Ta2O5 [Pmm2] (+0.75% shear strain between [001] and [100]) was studied in GGA-PBE, where its mean electron mass equals 0.57 m_e.
monoclinic Ag3Cu3Sn2 [Pm] (-1% biaxial strain in the (001) plane) was studied in GGA-PBE, where its lattice constant a equals 4.892 Å, its lattice constant b equals 4.474 Å, its lattice constant c equals 6.257 Å, its density equals 9.116 g/cm³, its mean distance to the nearest neighbour equals 2.725 Å and its shortest distance from Cu to its first shell of neighbours equals 2.606 Å.